Relaxed structures from a DFT study of Au on Al's site at the Sb core of the 30° Shockley partial in AlSb (F-43m)

They can include metastable forms and reference structures, such as a clean host or a free molecule. Learned potentials proposed many of the starting structures, and made any amorphous part.

The defect in the dipole's cell (Al287AuSb288, charge +2), relaxed in r2SCAN:
576
Lattice="23.3494 -21.4254 1.0394 22.1577 21.4254 -0.9375 0 0 17.4789" pbc="T T T"
Sb 13.609 10.249 -0.396
Al 16.15 11.13 -0.263
Al 31.295 11.142 -0.335
Sb 18.731 6.687 -0.211
Sb 26.313 6.668 -0.179
Al 21.259 7.56 -0.178
Al 28.828 7.555 -0.238
Sb 21.223 10.234 -0.195
Sb 28.792 10.227 -0.247
Al 23.748 11.109 -0.192
Sb 16.176 13.814 -0.236
Sb 23.738 13.782 -0.155
Al 18.714 14.696 -0.164
Al 26.256 14.654 -0.19
Sb 23.875 3.105 -0.089
Al 18.805 4.014 -0.138
Al 26.39 3.996 -0.115
Sb 26.26 17.32 -0.103
Sb 18.784 17.376 -0.068
Al 24.002 0.432 0.042
Al 16.564 0.465 0.038
Al 21.322 18.28 -0.046
Sb 14.101 -0.472 0.107
Al 14.133 -3.152 0.28
Al 29.27 -3.123 0.258
Sb 31.909 -7.57 0.428
Sb 34.457 -3.915 0.419
Al 11.674 -6.839 0.494
Al 34.439 -6.621 0.528
Sb 11.694 -4.199 0.492
Sb 9.132 -7.627 0.629
Al 6.617 -3.275 0.701
Al 37.014 -3.071 0.908
Sb 6.749 -0.634 0.923
Al 4.331 0.447 1.115
Sb 44.891 -0.465 1.17
Al 42.394 0.452 1.239
Sb 37.192 -0.411 1.383
Sb 4.654 3.106 1.356
Al 7.247 3.902 1.5
Sb 7.269 6.615 1.548
Al 37.578 4.083 1.617
Sb 37.624 6.745 1.662
Al 9.8 7.536 1.719
Sb 10.371 -0.551 1.783
Sb 12.456 3.114 1.843
Sb 35.075 3.251 1.814
Al 32.588 7.622 1.807
Sb 32.569 10.283 1.827
Al 12.342 11.168 1.766
Sb 14.919 6.698 1.873
Sb 30.097 6.678 1.94
Sb 17.429 10.254 1.935
Al 27.533 11.114 1.947
Al 14.983 4.023 1.956
Al 30.163 4.003 2.009
Sb 22.528 6.673 2.016
Al 17.453 7.575 1.961
Al 25.05 7.556 2.006
Sb 25.014 10.23 1.99
Al 19.961 11.13 1.987
Sb 19.97 13.81 2.025
Sb 27.521 13.786 1.979
Al 22.497 14.694 2.04
Sb 32.74 -0.46 2.121
Sb 20.079 3.118 2.071
Sb 27.657 3.105 2.074
Al 22.602 3.999 2.084
Sb 22.546 17.372 2.135
Al 25.067 18.273 2.113
Sb 25.302 -0.461 2.221
Al 20.233 0.448 2.241
Al 27.814 0.432 2.185
Al 12.785 0.484 2.211
Sb 17.722 -0.443 2.282
Sb 20.405 -18.294 2.4
Al 22.928 -17.39 2.363
Sb 22.928 -4.014 2.374
Al 17.872 -3.117 2.395
Al 25.452 -3.133 2.384
Sb 22.999 -14.715 2.451
Al 17.976 -13.8 2.51
Al 25.53 -13.828 2.466
Sb 25.552 -11.151 2.492
Sb 17.98 -11.13 2.534
Al 28.087 -10.273 2.544
Al 20.498 -10.245 2.487
Sb 20.472 -7.571 2.464
Sb 28.075 -7.594 2.507
Al 15.417 -6.696 2.54
Al 22.994 -6.689 2.452
Sb 15.368 -4.019 2.48
Sb 30.562 -4.018 2.484
Al 33.086 -3.084 2.537
Al 30.605 -6.696 2.588
Al 10.347 -3.171 2.563
Al 35.049 0.713 2.633
Sb 33.166 -11.19 2.7
Al 12.934 -10.278 2.67
Sb 12.916 -7.613 2.697
Sb 35.71 -7.559 2.744
Al 7.874 -6.749 2.83
Sb 7.871 -4.081 2.882
Al 38.257 -6.703 2.978
Au 8.159 0.448 2.97
Sb 38.318 -4.02 3.072
Al 40.877 -3.144 3.162
Sb 3.059 -0.471 3.254
Al 0.575 0.462 3.3
Sb 41.147 -0.473 3.405
Al 38.647 0.401 3.522
Sb 8.611 3.011 3.717
Sb 38.804 3.101 3.756
Sb 11.097 6.64 3.934
Al 36.368 7.616 3.864
Al 11.129 3.942 3.991
Al 33.872 4.178 4.008
Sb 33.833 6.817 3.999
Al 13.626 7.569 4.038
Sb 13.616 10.262 3.977
Al 31.309 11.145 4.031
Al 28.836 7.568 4.128
Sb 28.799 10.24 4.122
Al 16.153 11.143 4.109
Sb 16.168 13.829 4.139
Sb 16.259 3.123 4.183
Sb 31.43 3.102 4.181
Al 18.795 4.004 4.238
Sb 18.727 6.681 4.161
Sb 26.322 6.672 4.188
Al 21.257 7.562 4.194
Sb 21.23 10.241 4.174
Al 23.756 11.127 4.178
Sb 23.762 13.807 4.213
Al 18.707 14.702 4.212
Al 26.283 14.701 4.176
Al 31.521 0.405 4.332
Sb 23.879 3.108 4.277
Al 26.391 3.997 4.252
Sb 18.764 17.382 4.316
Sb 26.334 17.384 4.263
Al 21.298 18.283 4.332
Sb 21.533 -0.452 4.413
Sb 29.021 -0.466 4.413
Al 24.04 0.436 4.397
Al 16.385 0.456 4.427
Sb 24.172 -18.289 4.547
Al 21.659 -3.124 4.549
Sb 13.843 -0.456 4.52
Al 19.146 -17.395 4.596
Al 26.717 -17.395 4.566
Al 21.738 -13.82 4.64
Sb 24.261 -7.581 4.646
Al 19.21 -6.688 4.649
Sb 19.146 -4.014 4.576
Sb 26.731 -4.028 4.591
Al 14.078 -3.125 4.647
Al 29.256 -3.129 4.634
Sb 19.219 -14.716 4.68
Sb 26.79 -14.718 4.653
Al 29.336 -13.845 4.731
Sb 29.366 -11.159 4.741
Sb 21.755 -11.143 4.67
Al 24.281 -10.257 4.671
Al 16.722 -10.249 4.728
Sb 16.696 -7.578 4.709
Al 26.792 -6.704 4.677
Sb 14.215 -11.152 4.823
Sb 31.915 -7.564 4.796
Al 11.613 -6.66 4.849
Sb 11.556 -3.953 4.828
Sb 34.478 -3.911 4.783
Al 31.902 -10.259 4.858
Al 34.446 -6.618 4.894
Sb 9.128 -7.61 4.999
Al 6.678 -3.081 5.077
Sb 6.856 -0.368 5.191
Al 35.106 0.713 5.248
Al 37.056 -3.103 5.259
Al 4.351 0.477 5.428
Sb 44.813 -0.459 5.566
Al 42.315 0.454 5.648
Sb 37.425 -0.477 5.731
Sb 4.64 3.143 5.708
Al 7.222 3.995 5.796
Sb 7.258 6.681 5.882
Al 37.604 4.084 5.953
Sb 37.634 6.745 6.029
Sb 35.118 3.23 6.14
Al 9.803 7.552 6.08
Al 12.343 11.175 6.137
Sb 12.43 3.066 6.247
Al 32.583 7.631 6.208
Sb 32.568 10.29 6.207
Al 14.967 3.992 6.347
Al 30.154 4.007 6.346
Sb 14.908 6.675 6.251
Sb 30.092 6.682 6.308
Al 17.444 7.565 6.333
Sb 17.427 10.245 6.302
Al 27.531 11.116 6.315
Sb 20.086 3.118 6.438
Sb 27.65 3.105 6.443
Sb 22.532 6.675 6.384
Al 25.053 7.557 6.371
Sb 25.013 10.232 6.358
Al 19.96 11.126 6.356
Sb 19.976 13.806 6.39
Sb 27.513 13.789 6.35
Al 22.502 14.697 6.404
Sb 32.956 -0.399 6.478
Al 22.608 4 6.452
Sb 22.556 17.376 6.494
Al 25.078 18.287 6.464
Sb 25.272 -0.465 6.61
Sb 17.747 -0.45 6.576
Al 20.252 0.447 6.57
Al 27.773 0.431 6.584
Al 22.91 -17.384 6.735
Sb 22.925 -4.017 6.75
Al 17.87 -3.122 6.745
Sb 20.385 -18.293 6.775
Sb 22.992 -14.71 6.822
Al 25.523 -13.818 6.834
Sb 20.47 -7.572 6.839
Al 22.992 -6.691 6.825
Sb 15.366 -4.029 6.813
Sb 30.588 -3.995 6.848
Al 25.447 -3.136 6.757
Al 12.655 0.437 6.779
Al 17.983 -13.798 6.876
Sb 17.983 -11.128 6.907
Sb 25.552 -11.141 6.86
Al 28.088 -10.262 6.914
Al 20.5 -10.246 6.86
Sb 28.084 -7.58 6.876
Al 15.422 -6.703 6.891
Al 33.118 -3.049 6.894
Al 12.933 -10.277 7
Sb 12.915 -7.611 6.978
Al 30.618 -6.679 6.955
Sb 33.168 -11.178 7.068
Sb 35.707 -7.552 7.117
Al 10.365 -3.254 7.15
Al 7.855 -6.729 7.189
Sb 7.843 -4.054 7.257
Al 38.251 -6.698 7.361
Sb 38.299 -4.013 7.472
Al 40.855 -3.132 7.548
Al 7.968 0.516 7.513
Sb 3.073 -0.455 7.576
Al 0.59 0.469 7.64
Sb 10.345 -0.638 7.767
Sb 41.05 -0.454 7.831
Al 38.542 0.475 7.98
Sb 8.47 3.118 8.013
Sb 38.783 3.15 8.141
Al 36.366 7.621 8.227
Al 11.065 3.934 8.344
Sb 11.07 6.632 8.304
Sb 13.611 10.254 8.345
Al 33.871 4.055 8.353
Sb 33.859 6.726 8.355
Al 13.608 7.56 8.407
Al 31.29 11.153 8.394
Sb 31.396 3.13 8.539
Sb 18.734 6.689 8.53
Al 28.828 7.556 8.5
Sb 21.229 10.242 8.544
Sb 28.791 10.229 8.49
Al 16.152 11.132 8.477
Al 23.754 11.124 8.547
Sb 16.177 13.817 8.505
Al 26.269 14.692 8.548
Al 31.605 0.467 8.621
Sb 16.289 3.119 8.555
Sb 23.876 3.105 8.65
Al 18.81 4.015 8.606
Al 26.39 3.996 8.624
Sb 26.313 6.669 8.559
Al 21.263 7.566 8.563
Sb 23.751 13.802 8.584
Al 18.715 14.698 8.576
Sb 26.293 17.368 8.632
Sb 29.098 -0.456 8.748
Sb 18.783 17.379 8.674
Al 21.319 18.284 8.696
Sb 14.11 -0.485 8.845
Sb 21.488 -0.452 8.79
Al 24.002 0.431 8.778
Al 16.568 0.459 8.775
Sb 24.171 -18.283 8.908
Al 26.71 -17.375 8.925
Sb 19.129 -4.011 8.944
Al 21.645 -3.125 8.919
Al 19.143 -17.388 8.975
Sb 26.787 -14.703 9.02
Al 21.738 -13.817 9.015
Sb 21.758 -11.141 9.042
Al 24.285 -10.255 9.044
Sb 24.267 -7.578 9.016
Al 19.197 -6.686 9.02
Al 26.798 -6.698 9.046
Sb 26.742 -4.021 8.958
Al 14.135 -3.165 9.015
Al 29.27 -3.123 8.997
Sb 19.217 -14.71 9.054
Al 29.334 -13.838 9.098
Sb 29.364 -11.152 9.111
Al 16.711 -10.251 9.097
Sb 16.68 -7.577 9.079
Sb 14.194 -11.134 9.186
Al 31.901 -10.257 9.229
Sb 31.91 -7.562 9.168
Al 11.679 -6.856 9.215
Sb 11.7 -4.226 9.204
Sb 34.459 -3.911 9.16
Sb 9.126 -7.612 9.349
Al 34.44 -6.616 9.269
Al 6.634 -3.134 9.479
Sb 6.685 -0.444 9.647
Al 37.016 -3.069 9.65
Al 4.238 0.495 9.805
Sb 44.875 -0.46 9.925
Al 42.382 0.454 9.989
Sb 37.198 -0.409 10.128
Sb 4.606 3.148 10.078
Al 7.178 4.013 10.18
Sb 7.242 6.691 10.263
Al 37.58 4.085 10.359
Sb 37.624 6.747 10.402
Al 9.793 7.55 10.455
Al 32.588 7.62 10.539
Al 12.342 11.172 10.506
Sb 12.446 3.08 10.575
Sb 35.077 3.252 10.555
Sb 14.914 6.687 10.613
Sb 32.569 10.28 10.552
Sb 10.423 -0.658 10.699
Al 14.974 4.009 10.698
Al 30.164 4.001 10.747
Sb 30.097 6.676 10.677
Al 17.449 7.571 10.701
Al 25.05 7.556 10.744
Sb 25.013 10.231 10.728
Sb 17.428 10.25 10.674
Al 19.96 11.13 10.727
Al 27.531 11.113 10.683
Sb 27.519 13.785 10.713
Sb 20.084 3.117 10.812
Sb 27.657 3.103 10.812
Al 22.605 3.999 10.824
Sb 22.529 6.673 10.756
Sb 19.973 13.81 10.764
Al 22.501 14.697 10.779
Al 25.077 18.281 10.846
Sb 32.742 -0.458 10.861
Al 27.814 0.43 10.923
Sb 22.553 17.376 10.874
Sb 25.302 -0.463 10.96
Sb 17.735 -0.448 11.015
Al 12.814 0.449 10.962
Al 20.242 0.446 10.977
Sb 20.398 -18.292 11.142
Al 22.919 -17.383 11.105
Sb 22.927 -4.016 11.113
Al 17.877 -3.122 11.131
Al 25.452 -3.136 11.123
Sb 22.995 -14.71 11.194
Al 25.525 -13.82 11.211
Sb 25.55 -11.144 11.235
Al 20.499 -10.246 11.229
Sb 20.471 -7.572 11.204
Sb 28.074 -7.588 11.249
Al 22.994 -6.691 11.192
Sb 15.375 -4.031 11.214
Sb 30.563 -4.016 11.224
Al 17.977 -13.8 11.251
Sb 17.98 -11.129 11.274
Al 28.085 -10.267 11.287
Al 15.421 -6.705 11.275
Al 30.605 -6.693 11.329
Al 10.392 -3.275 11.317
Al 33.086 -3.082 11.278
Sb 33.166 -11.179 11.439
Al 12.937 -10.289 11.401
Sb 12.922 -7.628 11.422
Al 35.051 0.715 11.375
Sb 35.712 -7.555 11.484
Al 7.87 -6.753 11.557
Sb 7.879 -4.089 11.607
Al 38.258 -6.702 11.718
Al 8.153 0.46 11.726
Sb 38.319 -4.018 11.813
Al 40.879 -3.143 11.905
Sb 3.068 -0.463 11.992
Al 0.581 0.462 12.051
Sb 41.15 -0.473 12.16
Al 38.65 0.402 12.27
Sb 8.505 3.074 12.339
Sb 38.805 3.104 12.499
Al 36.367 7.619 12.604
Al 11.083 3.914 12.693
Al 33.872 4.18 12.746
Sb 11.077 6.617 12.666
Sb 33.831 6.82 12.736
Sb 13.61 10.251 12.715
Al 13.61 7.555 12.774
Al 16.148 11.137 12.848
Al 31.312 11.128 12.76
Sb 16.261 3.117 12.921
Sb 31.43 3.102 12.921
Sb 18.726 6.679 12.9
Sb 26.321 6.669 12.926
Al 21.256 7.56 12.933
Al 28.835 7.564 12.866
Sb 21.228 10.238 12.913
Sb 28.797 10.234 12.857
Al 23.754 11.122 12.917
Sb 16.168 13.824 12.878
Al 26.284 14.688 12.915
Sb 23.88 3.106 13.017
Al 18.795 4.003 12.977
Al 26.392 3.995 12.991
Sb 23.761 13.801 12.951
Al 18.707 14.7 12.951
Sb 26.335 17.367 12.995
Al 24.041 0.434 13.137
Al 31.521 0.405 13.072
Sb 18.769 17.381 13.056
Al 21.305 18.282 13.071
Sb 21.535 -0.453 13.154
Sb 29.02 -0.466 13.153
Al 16.418 0.452 13.166
Sb 24.165 -18.287 13.287
Al 19.148 -17.394 13.342
Al 26.705 -17.384 13.311
Sb 19.147 -4.015 13.317
Sb 26.73 -4.03 13.333
Al 21.66 -3.126 13.289
Sb 13.895 -0.471 13.256
Sb 19.219 -14.715 13.423
Sb 26.786 -14.711 13.399
Al 21.74 -13.82 13.387
Sb 21.755 -11.143 13.414
Al 24.282 -10.259 13.418
Sb 24.261 -7.582 13.389
Al 19.208 -6.689 13.39
Al 26.792 -6.707 13.422
Al 14.1 -3.142 13.388
Al 29.256 -3.129 13.375
Al 29.329 -13.833 13.48
Sb 29.364 -11.15 13.487
Al 16.72 -10.249 13.468
Sb 16.694 -7.579 13.451
Sb 31.915 -7.561 13.537
Sb 34.478 -3.91 13.524
Sb 14.212 -11.149 13.565
Al 31.902 -10.256 13.6
Al 11.629 -6.706 13.588
Al 34.447 -6.617 13.635
Sb 11.595 -4.014 13.577
Sb 9.135 -7.634 13.717
Al 6.699 -3.163 13.839
Al 37.056 -3.102 14
Sb 6.954 -0.484 13.961
Al 35.104 0.716 13.99
Al 4.441 0.45 14.126
Sb 44.84 -0.462 14.325
Al 42.335 0.452 14.399
Sb 4.645 3.119 14.436
Sb 37.422 -0.476 14.473
Al 7.209 3.977 14.534
Sb 7.258 6.663 14.621
Al 37.603 4.087 14.695
Sb 37.631 6.747 14.772
Al 9.8 7.543 14.818
Sb 35.116 3.233 14.881
Al 32.583 7.631 14.948
Sb 32.566 10.289 14.947
Al 12.341 11.171 14.875
Sb 12.409 3.062 14.962
Sb 14.902 6.672 14.985
Sb 30.091 6.683 15.048
Sb 17.424 10.243 15.041
Al 14.953 3.99 15.074
Al 30.153 4.008 15.086
Sb 22.53 6.671 15.123
Al 17.44 7.562 15.07
Al 25.051 7.55 15.11
Sb 25.009 10.223 15.097
Al 19.958 11.124 15.095
Al 27.528 11.1 15.053
Sb 19.976 13.804 15.129
Sb 27.511 13.768 15.088
Al 22.505 14.694 15.143
Sb 32.954 -0.399 15.219
Sb 20.086 3.117 15.176
Sb 27.649 3.105 15.183
Al 22.608 3.997 15.191
Sb 22.565 17.374 15.232
Al 25.093 18.275 15.198
Sb 17.756 -0.45 15.325
Al 20.259 0.447 15.314
Al 27.772 0.431 15.325
Sb 25.271 -0.465 15.352
Sb 20.392 -18.294 15.519
Al 22.92 -17.391 15.486
Sb 22.924 -4.016 15.491
Al 17.876 -3.122 15.489
Al 25.447 -3.136 15.498
Al 12.694 0.44 15.481
Sb 22.997 -14.715 15.568
Al 17.981 -13.796 15.618
Al 25.529 -13.825 15.588
Sb 17.98 -11.126 15.649
Sb 25.555 -11.147 15.607
Al 20.498 -10.245 15.601
Sb 20.468 -7.571 15.581
Sb 28.086 -7.588 15.622
Al 15.422 -6.704 15.636
Al 22.991 -6.69 15.566
Sb 15.373 -4.029 15.564
Sb 30.587 -3.996 15.588
Al 33.117 -3.049 15.634
Al 12.932 -10.278 15.749
Al 28.093 -10.272 15.667
Sb 12.916 -7.613 15.738
Al 30.617 -6.68 15.697
Sb 33.167 -11.186 15.806
Sb 35.707 -7.556 15.856
Al 7.872 -6.803 15.926
Al 10.38 -3.309 15.871
Sb 7.873 -4.153 15.987
Al 38.251 -6.7 16.099
Sb 38.3 -4.015 16.21
Al 40.857 -3.134 16.286
Sb 3.177 -0.471 16.313
Al 8.007 0.437 16.287
Sb 10.393 -0.681 16.375
Al 0.663 0.453 16.387
Sb 41.051 -0.456 16.569
Al 38.543 0.475 16.719
Sb 8.473 3.061 16.742
Sb 38.785 3.15 16.881
Sb 11.068 6.618 17.039
Al 36.363 7.623 16.971
Al 11.06 3.917 17.08
Al 33.869 4.059 17.093
Sb 33.856 6.73 17.098
Al 13.604 7.554 17.144
Sb 16.281 3.123 17.286
Sb 31.394 3.131 17.28
Al 31.604 0.468 17.361
Sb 21.487 -0.451 17.536
Sb 29.097 -0.455 17.489
Sb 24.196 -18.296 17.653
Al 19.145 -17.389 17.716
Al 26.744 -17.411 17.681
Sb 19.129 -4.009 17.689
Sb 26.742 -4.021 17.698
Al 21.646 -3.123 17.661
Sb 19.217 -14.711 17.794
Sb 26.801 -14.733 17.767
Al 21.738 -13.819 17.755
Sb 21.758 -11.142 17.782
Al 24.284 -10.255 17.785
Al 16.709 -10.248 17.839
Sb 16.679 -7.574 17.825
Sb 24.267 -7.579 17.756
Al 19.195 -6.685 17.762
Al 26.798 -6.698 17.787
Al 29.353 -13.881 17.859
Sb 29.372 -11.185 17.862
Sb 14.192 -11.132 17.935
Al 31.901 -10.267 17.969
